Computed values

| Compound | Space group | System | Theory | Remark | Result | lab value |
|---|---|---|---|---|---|---|
| Rb2PtSe2 | Immm, orthorhombic | +1.2% (100) biaxial strain | r2SCAN meta-GGA | - | volume 30 Å³/atom | - |
| Heusler MnPd2In | - | at 10 GPa | HSE06 hybrid DFT | - | calculated band gap 0.0 eV | - |
| Sr2Al3Ga5S14 | P1, triclinic | - | HSE06 hybrid DFT | - | formation energy -1.2 eV/atom | - |
| palladium(II) sulfide | P4_2/mmc, tetragonal | - | PET-OMAD-S (machine-learned potential) | - | shear modulus (Hill average) 17.87 GPa; Young's modulus (Hill average) 50.75 GPa; elastic constant C11 137.1 GPa; elastic constant C12 53.92 GPa; elastic constant C13 112.7 GPa; elastic constant C33 227.9 GPa | - |
| InAlN2 | R-3m, rhombohedral | +2.4% (0001) biaxial strain | HSE06 hybrid DFT | - | calculated band gap 2.7 eV | Al0.5In0.5N (alloy, wurtzite, P63mc): optical gap 2.56 eV (film, sputtered on sapphire, degenerate n-type 10^20-10^21 cm-3, Burstein-Moss shifted) |
| ZrPdCuSn | F-43m, cubic | - | AM05 | - | formation energy -0.5 eV/atom | - |
| YScInN3 | P3m1, trigonal | -2.25% (10-10) biaxial strain | HSE06 hybrid DFT | - | calculated smallest direct gap 3.059 eV | - |
| CuAgGeS2Te | Cm, monoclinic | - | r²SCANh | - | calculated smallest direct gap 1.139 eV | - |
| Mg3Cd3Se2Te4 | P3m1, trigonal | +1% (0001) biaxial strain | evGW@r²SCAN | - | calculated smallest direct gap 2.297 eV | - |
| RbLi2BiBrCl5 | P1, triclinic | - | r2SCAN meta-GGA | - | highest zone-centre vibration of the computed cell 287.8 cm⁻¹; energy of mixing from RbLi2BiCl6 and RbLi2BiBr6 in the R-3 structure -0.649 meV/atom | - |
| CdZn3Se2Te2 | Cm, monoclinic | +3.6% (001) biaxial strain | HSE06 hybrid DFT | - | longest distance from Cd to its first shell of neighbours 2.848 Å; strain normal to the (001) plane -3.586 % | - |
| dimolybdenum nitride | Pnnm, orthorhombic | - | SevenNet-0 (machine-learned potential) | - | formation energy -0.4 eV/atom | Mo2N (phase not stated): formation enthalpy -19.5 kcal/mol (298.15 K, combustion calorimetry) |
| Hf4PdAl | I422, tetragonal | - | HSE06 hybrid DFT | without LO-TO splitting | highest zone-center phonon 336 cm-1 | - |
| lanthanum lutetium oxide | Pmn2_1, orthorhombic | - | AM05 | doubtful: it includes the strain energy of another functional's geometry | energy of mixing from La2O3 and Lu2O3 in the Pnma structure 52.81 meV/atom | - |
| GaAlN2 | Pmmn, orthorhombic | -2% (100) biaxial strain | DFT (PBEsol) | - | volume 9 Å³/atom | - |
| TiNbCN | I-4m2 | - | PET-MAD-S 1.6 (machine-learned potential) | - | volume 10 Å³/atom | - |